First-principles data

Task: estimate the evGW@r2SCAN result for Co at the Mg position (CoMg) in antifluorite Mg2C (on 1 of 32 sublattice sites).
Answer: calculated widest band gap in the vicinity of the Fermi level 0.567 eV and calculated HOMO-LUMO gap 0.567 eV

Q: What does DFT-LDA give for the (100) I1 Na1 O3 surface (Pnma) (film thickness 6.4 Å) (remark: doubtful: it includes the strain energy of another functional's geometry)?
A: The surface formation energy is 0.52 J m-2.

Task: estimate the HSE result for the (110) Ga1 Ru4 Ti5 surface (P4/mmm) (film thickness 4.3 Å).
Answer: E_vac − E_F 4.44 eV

Q: What does r²SCAN give for K at the Sr position (KSr) in F4 Pd1 Sr1 (I4/mcm) (on 1 of 4 sublattice sites)?
A: The total spin magnetic moment of the cell is 1 μ_B and the largest single-site spin moment (m_max) is 0.193 μ_B.

Task: estimate the SOGGA11 result for As substituting for Ge (site 1 of 2) in Mn3Fe3Ge2 (P-6m2) (1 in 6) (remark: doubtful).
Answer: total spin magnetic moment of the cell 35.17 μ_B

Q: What does GGA-PBEsol give for the (101) anatase TiO2 surface (I41/amd) (film thickness 7.0 Å)?
A: The conduction band minimum below the vacuum level is 4.85 eV.
Measurements on TiO2 (anatase, I41/amd) find an electron affinity of 4.1 eV (conduction band minimum relative to vacuum).

Task: estimate the mBEEF result for Hf1 N1 Zr1 (P3m1) (remark: doubtful: it includes the strain energy of another functional's geometry).
Answer: E_f -1.29 eV atom⁻¹

Q: What does GGA-PBEsol give for the (001) Ti3 W1 surface (Cmcm) (film thickness 4.4 Å)?
A: The E_vac − E_F is 4.06 eV.

Q: What does rVV10 give for Mg substituting for Pt in PtTe (R-3m) (3.85% Mg) (remark: doubtful: the k-mesh, or the interpolation on it, may be too coarse)?
A: The mean density of states in a window of roughly ±0.4 eV centred on E_F is 0.510 states/eV per atom.

Q: What does r²SCAN give for Cu1 Mg15 Pb8 (F-43m)?
A: The mean density of states in a window of roughly ±0.4 eV centred on E_F is 0.143 states/eV per atom.

Task: estimate the HSE result for Si at the As position (SiAs) (next to 2 Ga and 2 In) in ordered In0.25Ga0.75P0.25As0.75 (P1) (on 1 of 12 sublattice sites).
Answer: calculated widest band gap in the vicinity of the Fermi level 0.739 eV and calculated HOMO-LUMO gap 0.000 eV

Q: What does HSE give for a neutral Bi-on-Sn antisite in In9Sn2Bi (P4/mmm) (24-atom cell, from the pure elements) (remark: doubtful: it includes the strain energy of another functional's geometry)?
A: The defect formation energy is -0.03 eV.

Q: What does GGA-PBEsol give for In at the Bi position (InBi) in Bi1 Cu2 La1 O2 Se2 (P4mm) (on 1 of 4 sublattice sites)?
A: The ΔE_sub is 0.37 eV.

Q: What does r²SCAN give for a neutral In-on-Mg antisite in Mg3In (P63/mmc) (24-atom cell)?
A: The mean outward NN displacement Δr around the defect is 0.013 angstrom and the greatest distance moved by any host atom is 0.087 angstrom.

Q: What does GGA-PBEsol give for Co2 Sn1 Zr2 (P4/mbm)?
A: The C33 is 209.2 GPa, the C44 is 69.60 GPa, the Hill-averaged Poisson ratio is 0.330, the longitudinal sound velocity v_l (polycrystalline) is 5.256 km s⁻¹, the transverse acoustic velocity v_T in polycrystalline form is 2.646 km s⁻¹ and the θ_D from elastic constants is 347.8 K.

Q: What does MACE-MPA-0 (machine-learned potential) give for O5 Se1 Sn1 (C2/c)?
A: The cell volume per atom is 15.2 A^3/atom.

Task: estimate the r²SCAN result for the (10-11) Hf1 Ni1 Si1 surface (R-3m) (film thickness 7.0 Å).
Answer: ⟨d_NN⟩ 2.396 angstrom, slab thickness between the outermost nuclei 6.046 angstrom and shortest interatomic distance 2.224 angstrom

Q: What does HSE give for Cu at the Co position (CuCo) in Ba1 Co1 Ga6 (P4/mmm) (on 1 of 4 sublattice sites)?
A: The ΔE_sub is -0.87 eV.

Task: estimate the r²SCAN result for the (110) Ag1 Ru1 Sc1 Y1 surface (P4mm) (film thickness 4.7 Å).
Answer: surface formation energy 1.28 J m-2

Task: estimate the r²SCAN result for the (110) Co1 Cu1 In1 Sc1 surface (F-43m) (film thickness 4.4 Å).
Answer: mean density of states in a window of roughly ±0.2 eV centred on E_F 0.671 states/eV per atom, spin polarization around the Fermi energy -12.64 % and largest single-site spin moment (m_max) 0.319 μ_B

Task: estimate the r²SCAN result for the (11-20) ordered Ga0.75Al0.25N surface (R3m) (film thickness 4.7 Å).
Answer: conduction band minimum below the vacuum level 3.94 eV

Task: estimate the DFT-LDA result for Te at the Al position (TeAl) in Rh2O3(II)-type Al2O3 (on 1 of 16 sublattice sites).
Answer: total spin magnetic moment of the cell 0.999 μ_B and largest single-site spin moment (m_max) 0.386 μ_B

Q: What does MACE-MPA-0 (machine-learned potential) give for Mn substituting for Cu in Cu2CdGeTe4 (I-42m) (1 in 8)?
A: The ΔE_sub is 0.15 eV.

Q: What does r2SCAN+SOC give for Ca1 Mg3 (P63/mmc)?
A: The mean density of states in a window of roughly ±0.4 eV centred on E_F is 0.550 states/eV per atom.

Task: estimate the r²SCAN result for Ge at the Cu position (GeCu) (site 2 of 2) in enargite-type Cu3SbS4 (on 1 of 12 sublattice sites).
Answer: mean density of states in a window of roughly ±0.4 eV centred on E_F 0.406 states/eV per atom

Task: estimate the GGA-PBEsol result for the (001) surface of HfB (Cmcm) (11.2 Å film).
Answer: mean density of states in a window of roughly ±0.2 eV centred on E_F 0.599 states/eV per atom

Q: What does r²SCAN give for Si at the N position (SiN) (6-fold site) in B1 Mg3 N3 (P4/mmm) (on 1 of 24 sublattice sites) (remark: doubtful: the moment doesn't fit the electron count, so bands are partly filled on this k-mesh)?
A: The total spin magnetic moment of the cell is 1.222 μ_B and the largest single-site spin moment (m_max) is 0.333 μ_B.

Task: estimate the GGA-PBEsol result for a neutral Fe-on-Pt antisite defect (FePt) in Co4 Fe3 Pt1 (I4/mmm) (32-atom supercell).
Answer: greatest distance moved by any host atom 0.092 angstrom

Q: What does vdW-DF-cx give for the (100) Ge3 Ru1 Sr1 surface (I4mm) (film thickness 13.3 Å) (remark: doubtful: it includes the strain energy of another functional's geometry)?
A: The surface formation energy is 1.13 J m-2.

Q: What does r²SCAN give for the (010) Cd1 Pb1 Sn2 Te4 surface (C2/m) (film thickness 4.4 Å)?
A: The ⟨d_NN⟩ is 2.918 angstrom, the slab thickness between the outermost nuclei is 3.009 angstrom and the shortest interatomic distance is 2.864 angstrom.

Q: What does r²SCAN give for Ge at the Al position (GeAl) in Al1 F6 Na3 (P21/c) (on 1 of 4 sublattice sites) (remark: doubtful: two programs disagree under PBEsol)?
A: The ΔE_sub is 7.28 eV.

Task: estimate the HSE result for the (100) Ta1 Zn8 surface (I4/mmm) (film thickness 8.2 Å).
Answer: mean density of states in a window of roughly ±0.2 eV centred on E_F 0.358 states/eV per atom